- niobium oxide diiodide in C2: rev-vdW-DF2 net moment 0.0 μB per atom
- tricalcium diborate in R-3c: r2SCAN+rVV10 net moment 0.0 μB per atom
- NaLiHg2 in Cmcm: r2SCAN meta-GGA net moment 0.0 μB per atom
- LaCoBN in P4/nmm: r2SCAN+rVV10 net moment 0.0 μB per atom
- TcO2F3 in P21/c: r2SCAN+rVV10 net moment 0.0 μB per atom
- MoTc3Al2B4 in Cmcm: r2SCAN meta-GGA net moment 0.0 μB per atom
- ErCd2Ga2 in I4/mmm: r2SCAN meta-GGA (remark: 4f moments left out) net moment 0.0 μB per atom
- Ti2NH2 in P-3m1: r2SCAN meta-GGA net moment 0.0 μB per atom